Formula & Symmetry & Case & Functional & Remark & Result \\
\hline
bare W(110) surface & - & C atom (bonded to H, 2 C and Ru, and to W of the surface; one of 2 alike) of intact adsorbed Ru(EtCp)2, coverage 0.88 per nm² & r²SCAN ΔSCF on r²SCAN+rVV10 geometries & its lab check passed, but had no case like this; partly dissociated, with a bond stretched by over 18% & core-level C 1s binding energy (from the Fermi level, calibrated to one measured line) 284.46 eV \\
gaseous SiF2(OSiH3) & - & name: difluoro(siloxo)silicon & B2GP-PLYP-D3(BJ)//ωB97X-D3(BJ) & not checked against measurements & vertical ionization energy 9.59 eV; adiabatic ionization energy 7.83 eV; vertical electron affinity 1.25 eV; adiabatic electron affinity 2.13 eV; anion vertical detachment energy 3.18 eV \\
gaseous LiF & - & name: lithium fluoride & ωB97X-D3(BJ) & - & zero-point energy 0.057 eV; harmonic wavenumber 918 cm-1 \\
NiAl & Pm3̄m & nitrogen trapped by the nickel vacancy & PBEsol on rescaled r²SCAN geometries & not checked against measurements & log10 of the vacancies per host atom needed to trap half of the N (100 °C) -13.4; log10 of the vacancies per host atom needed to trap half of the N (400 °C) -7.7; log10 of the vacancies per host atom needed to trap half of the N (800 °C) -5.0 \\
gaseous ScOCl & - & name: chlorooxoscandium & ωB97X-D3(BJ) & - & Hirshfeld charge on the Sc atom 0.89 e; Hirshfeld charge on the O atom -0.55 e; Hirshfeld charge on the Cl atom -0.34 e \\
RuSi & Pm-3m & Ru on Si's site & r²SCAN + defect scattering theory & not checked against measurements & residual resistivity in the dilute limit 26.0 μΩ cm per at.% \\
SiCl₂CH₃ on Ni/Si-terminated NiSi(111) & - & - & r²SCAN+rVV10//rev-vdW-DF2 & the same calculation in rev-vdW-DF2 missed its lab check & formation energy (against CH4(g), SiH4(g), HCl(g) and H2(g)) -2.77 eV \\
Si(100)-(2×1) surface with every surface dimer terminated by one Cl per atom & - & etch step (*Si)SiCl3 → *SiCl + SiCl2(g) (SiCl2 leaving; once the site has reacted with 2 Cl2; Ge in place of one of the site's Si neighbours), 1.18 nm² cell & ωB97M-V//r²SCAN+rVV10 & not checked against measurements; includes the strain of a crowded layer & reaction energy (to the separated products, at the best site found) 0.75 eV; reaction energy (to the adsorbed products, before desorption) 0.69 eV \\
pristine Ru(0001) & - & reaction Ru(EtCp)2 → C14H17Ru* + H* (by C-H scission; Ru(EtCp)2 = bis(ethylcyclopentadienyl)ruthenium) at a full inhibitor layer of trichloro(propyl)silane (bound by Si(nPr)Cl3 → SiC3H7Cl* + 2 Cl*; 1.3 per nm²), 1.57 nm² cell, gas at 10 Pa & transition-state theory on optB88-vdW//r²SCAN+rVV10 & not checked against measurements; from a constrained structure, not a true saddle; the inhibitors move aside, over an unknown barrier; with estimated vibrations & log10 of the net rate per site in s⁻¹, ignoring competing reactions (150 °C) 4.2; log10 of the net rate per site in s⁻¹, ignoring competing reactions (250 °C) 4.1; log10 of the net rate per site in s⁻¹, ignoring competing reactions (350 °C) 4.1 \\
α-cristobalite SiO2(101) with 4.9 single silanols per nm² & - & band of the bend of OH bonded to Si (mixed with the bend of CH bonded to two C and Hf; the higher in wavenumber of 2 such; one mode per cell) at the reacting site after the step O-H* + Hf(MeCp)2Me(OMe) → O-Hf(MeCp)2(OMe)* + CH4, 1.6 nm² cell & r²SCAN+rVV10 & the product may have lower forms & share of the named motion in the band 40 % \\
gas-phase reaction Nb((CH3)3CN)(N(CH3)2)3 → Nb(CH3C(CH3)N)(N(CH3)2)3 + CH3 & - & - & ωB97M(2)//PBE0-D3(BJ) & not checked against measurements & reaction enthalpy at 298 K 302.1 kJ/mol \\
HCl-induced splitting of In(OH)F(H₂O)-OIn(OH)₂(H₂O) (In₂O₃ model cluster) at its In–O bond under aqueous conditions & - & 3 further explicit waters, etchant at 1 mol/L, its parts already together, a path on which the metal first binds the new group & B3LYP-D4/C-PCM & this method missed its lab check; the metal has fewer neighbors than in many solids, so may react far more easily than its film; the metal may hold too few waters; ωB97M-V's barriers on metals are below measured ones; forms with a further bridge, which can be much lower, were left out & Gibbs energy rise at 25 °C (between the two points that set ωB97M-V's barrier) 35.3 kJ/mol \\
gaseous GaMe3(AsH3) & - & name: (arsine)trimethylgallium & ωB97M-V without VV10//ωB97X-D3(BJ) & - & dipole moment 2.57 D \\
a-TiO₂ with a surface OH coverage of 4.1 per nm² & - & reaction O-H* + Ti(NMe2)4 → O-Ti(NMe2)3* + HNMe2 (Ti(NMe2)4 = tetrakis(dimethylamido)titanium) at a full inhibitor layer of bis(dimethylamino)dimethylsilane (bound by SiMe2(NMe2)2 + H* → SiC4H12N* + C2H7N; 2.0 per nm²), 1.46 nm² cell & r²SCAN+rVV10 & one patch of a glass that a learned potential made & Bader charge of the reacting O atom at the transition state -1.23 e; Bader charge of the reacting H atom at the transition state 0.42 e; Bader charge of the reacting Ti atom at the transition state 2.05 e; Bader charge of the reacting N atom at the transition state -1.15 e \\
bare Rh(111) surface & - & Si atom (in Cl3Si; bonded to 3 Cl, and to Rh of the surface) of reacted SiCl4 (split into Cl3Si (on Rh) and Cl (on Rh)), coverage 1.01 per nm² & r²SCAN ΔSCF on r²SCAN+rVV10 geometries & not checked against measurements; other products may be lower & core-level Si 2p3/2 binding-energy shift (relative to Si bonded to 4 Cl in gaseous SiCl4, after adding the adsorbate-free surface's work function) -3.62 eV; initial-state part of the Si 2p3/2 shift (relative to Si bonded to 4 Cl in gaseous SiCl4, after adding the adsorbate-free surface's work function) -0.80 eV; final-state (screening) part of the Si 2p3/2 shift (relative to Si bonded to 4 Cl in gaseous SiCl4, after adding the adsorbate-free surface's work function) -2.82 eV \\
an intermediate of the gas-phase ligand exchange MoO2Cl2 + Al(N(CH3)2)3 → MoO2(N(CH3)2)Cl + Al(N(CH3)2)2Cl & - & singlet, with both the old and the new bonds & PW6B95-D3(BJ)//ωB97X-D3(BJ) & not checked against measurements & enthalpy at 298 K relative to the separated reactants -135.1 kJ/mol \\
elementary step Ti(HF)NF₃* → TiNF₃* + HF* on TiN(100) with mixed N/Ti termination & - & - & rev-vdW-DF2 & this method missed its lab check; freeing the products takes more than this barrier; a reactant or product has no intact minimum & activation barrier from the adsorbed reactant 0.37 eV \\
isolated slab with 6 metal-atom layers built from bulk ferroelectric Pca21 Hf₀.₅Zr₀.₅O₂ in the (001) orientation & - & polar axis c, Hf and Zr in alternate planes, with 3 H2O taken up on each face per 26 Å² cell, faces named by its polarization as cut & r²SCAN on r²SCAN+rVV10 geometries & the same calculation in r2SCAN+rVV10 missed its lab check; the film left that phase as it relaxed, and what it became depends on the search; rough, as the bare film leaves this phase & energy change from the bare film (per H2O taken up, negative if favorable) -1.078 eV \\
2H-WS2 (P63/mmc) with Ta on 3.12% of the W sites (5.7×10²⁰ cm⁻³) & - & bulk layered crystal, periodic array of neutral dopants, at the undoped r2SCAN+rVV10 lattice, site symmetry -6m2 & r²SCAN+rVV10 & not checked against measurements & mean nearest-neighbor distance of Ta 2.442 Å; displacement of Ta from the lattice site 0.00 Å; mean nearest-neighbor distance of the replaced atom in the undoped host 2.409 Å \\
SiO₂ on Si₀.₇₅Ge₀.₂₅(110) biaxially strained to the Si lattice constant & - & Si dangling bond (backed by two O and one Si) (charge +1; 1.0 Å into the amorphous SiO2 from the interface; nearest its centre are Si at 0.0 Å, O at 1.6 Å and O at 1.6 Å) in a stack & PBEsol on HSE06 geometries & atoms' shifts narrowly missed their lab check; one small model of the interface & initial-state Si 2p binding-energy shift caused by the defect (one atom 0.0 Å from the defect's centre) 1.93 eV; initial-state O 1s binding-energy shift caused by the defect (one atom 1.6 Å from the defect's centre, the lower in value of 2 sorts there) 1.45 eV; initial-state O 1s binding-energy shift caused by the defect (one atom 1.6 Å from the defect's centre, the higher in value of 2 sorts there) 1.52 eV; initial-state Si 2p binding-energy shift caused by the defect (one atom 2.3 Å from the defect's centre) 0.99 eV; initial-state Si 2p binding-energy shift caused by the defect (one atom 2.9 Å from the defect's centre) 0.79 eV; initial-state Si 2p binding-energy shift caused by the defect (one atom 3.0 Å from the defect's centre) 0.76 eV \\
amorphous InGaZnO4 (cooled at 270 K/ps) & - & Zn atom (bonded to 3 O; to 4 O without the defect; 3.02 Å from the defect) at an O vacancy (charge +2; the missing O was bonded to 1 In, 1 Ga and 2 Zn; nearest metals In at 2.4 Å, Zn at 2.4 Å, Ga at 2.6 Å, Zn at 3.0 Å and Zn at 3.2 Å) & LAK on r²SCAN geometries & such values missed their lab check; a learned potential made the glass & quadrupole coupling C_Q of ⁶⁷Zn 53.0 MHz \\
breaking of the silicon-silicon bond in SiH₂(OH)-SiH₂SiH₃ (a molecular model of silicon) by HF under aqueous conditions & - & 3 further explicit waters, etchant at 1 mol/L, associative path & ωB97M-V/C-PCM//B3LYP-D4 & this method missed its lab check; in ωB97M-V/SMD it lies below a neighboring minimum, so is no barrier from that side & Gibbs energy of the third transition state relative to the separated reactants (H transfer, 25 °C) 60.7 kJ/mol \\
bare Mo(110) versus amorphous Si3N4 with 4.3 NH2 and 4.3 NH per nm² & - & initial uptake of dicarbonyl(methylcyclopentadienyl)(nitrosyl)molybdenum after the inhibitor acetylacetone (enol) (100 Pa; a full layer wherever it stays), precursor at 10 Pa & transition-state theory on rev-vdW-DF2//r²SCAN+rVV10 (no better than guessing on published processes) & this method missed its lab check on sticking probabilities; first steps on ideal surfaces, not a film's selectivity; one patch of a glass that a learned potential made; the slab has a lower form; this approach missed its lab check on selectivity; uptake on Mo(110) is rough & log10 of the uptake rate on Mo(110) over that on Si3N4 (150 °C) -18.2; log10 of the uptake rate on Mo(110) over that on Si3N4 (250 °C) -15.2; log10 of the uptake rate on Mo(110) over that on Si3N4 (350 °C) -13.2 \\
the gas-phase dissociative electron attachment e⁻ + Si(allyl)Me3 → Si(allyl)Me2⁻ (rearranged) + CH3 & - & - & B2GP-PLYP-D3(BJ)//ωB97X-D3(BJ) & not checked against measurements & thermochemical threshold energy at 0 K 2.86 eV \\